DFT results

cubic Ba$_{2}$PmSbO$_{6}$ (Fm-3m) | r²SCAN | electron density of states mass: 0.40 m_e | effective density of conduction states at 300 K: 6.3e+18 per cm³ | distance to the next conduction band: 0.25 eV | hole mass: 2.4 m_e | hole density of states mass: 7.8 m_e | effective density of valence states at 300 K: 5.5e+20 per cm³
orthorhombic Ra$_{2}$PbF$_{6}$ (Immm) | r²SCAN | electron density of states mass: 2.1 m_e | effective density of conduction states at 300 K: 7.8e+19 per cm³ | distance to the next conduction band: 1.01 eV | hole mass: 3.6 m_e | hole density of states mass: 6.4 m_e | effective density of valence states at 300 K: 4.1e+20 per cm³
orthorhombic Sr$_{2}$CeInS$_{5}$ (Cmc2$_{1}$) | r2SCAN+rVV10 | electron density of states mass: 0.40 m_e | effective density of conduction states at 300 K: 6.2e+18 per cm³ | distance to the next conduction band of its spin: 0.21 eV | distance to the conduction bottom of the other spin: 0.02 eV | hole density of states mass: 16 m_e | effective density of valence states at 300 K: 1.6e+21 per cm³
C20H28NiS6 (P-1) | r2SCAN+rVV10 | electron density of states mass: 4.1 m_e | effective density of conduction states at 300 K: 2.1e+20 per cm³ | distance to the next conduction band: 1.17 eV | hole mass: 3.6 m_e | hole density of states mass: 5.3 m_e | effective density of valence states at 300 K: 3.1e+20 per cm³
C10H10BCl3CuF4N2S2 (P-1) | r2SCAN+rVV10 | electron density of states mass: 12 m_e | effective density of conduction states at 300 K: 1.1e+21 per cm³ | distance to the next conduction band of its spin: 1.15 eV | hole density of states mass: 18 m_e | effective density of valence states at 300 K: 1.9e+21 per cm³ | distance to the next valence band of its spin: 0.19 eV
rhombohedral TlLaS$_{2}$ (R-3m) | r2SCAN+rVV10 | electron density of states mass: 5.5 m_e | effective density of conduction states at 300 K: 3.3e+20 per cm³ | distance to the next conduction band: 0.11 eV | hole mass: 0.45 m_e | hole density of states mass: 0.46 m_e | effective density of valence states at 300 K: 7.8e+18 per cm³
monoclinic Sr$_{2}$CaAl$_{2}$P$_{4}$ (C2/m) | r²SCAN | electron density of states mass: 0.49 m_e | effective density of conduction states at 300 K: 8.6e+18 per cm³ | distance to the next conduction band: 1.24 eV | hole mass: 0.65 m_e | hole density of states mass: 1.2 m_e | effective density of valence states at 300 K: 3.1e+19 per cm³
tetragonal Rb$_{3}$SiH$_{7}$ (P4/mbm) | r²SCAN | electron density of states mass: 0.70 m_e | effective density of conduction states at 300 K: 1.5e+19 per cm³ | distance to the next conduction band: 1.30 eV | hole mass: 1.2 m_e | hole density of states mass: 1.2 m_e | effective density of valence states at 300 K: 3.4e+19 per cm³